HgSbP (P3m1) / optB86b-vdW / formation energy: 0.1 eV/atom
GdVO3 (Pnma) / r2SCAN / formation energy: -3.3 eV/atom